DFT results

zinc blende BN, diffusion of interstitial W, path: the lowest for long-range travel, charge +2
functional: DFT-r2SCAN
remark: a rival form or path lies close; not checked against measurements
volume of migration, defined as +∂E_m/∂p: -2.0 Å3
biaxial strain sensitivity of the activation energy for migration, (001) plane, tension positive, signed minimum over orientations: 43 meV/%
highest slope of migration energy vs. tensile biaxial strain in the (001) plane among hop orientations: 94 meV/%
(∂E_m/∂ε)_min over orientations, uniaxial stress along [110], tension positive: -21 meV/%
upper limit over orientations of the slope of hopping barrier versus tensile strain, uniaxial loading along [110]: 93 meV/%

H at the Σ11 (113)[1-10] STGB of Al (fcc), interstitial, 7.56 solute atoms/nm²
functional: DFT-r2SCAN
minimum H–Al separation: 1.78 Å
segregation-induced normal expansion of the grain boundary, relative to the undecorated boundary: 0.21 Å

amorphous SiO2 with 4.1 OH per nm², reaction Ru(tmm)(CO)3 → Ru(tmm)(CO)2* + CO (Ru(tmm)(CO)3 = tricarbonyl(trimethylenemethane)ruthenium) at a full inhibitor layer of HCOOH (bound by HCOOH + OH* → CHO2* + H2O; 4.1 per nm²), 1.45 nm² cell, gas at 10 Pa
functional: transition-state theory on HSE06-D3(BJ)//r²SCAN+rVV10
remark: not checked against measurements; an unconfirmed saddle; one patch of a glass that a learned potential made; the separated products may be too high; the slab has a lower form; with estimated vibrations
log10 of the net rate per site in s⁻¹ at 150 °C, ignoring competing reactions: -17.2
log10 of the net rate per site in s⁻¹ at 250 °C, ignoring competing reactions: -14.3
log10 of the net rate per site in s⁻¹ at 350 °C, ignoring competing reactions: -12.2

amorphous In-Ga-Zn oxide (In:Ga:Zn = 3:1:1), In atom (bonded to 6 O at 2.09 to 2.31 Å), defect-free, quenched sample 3
functional: r²SCAN with semicore states
remark: such values missed their lab check, which had only other elements; a learned potential made the glass
C_Q(¹¹⁵In): 87 MHz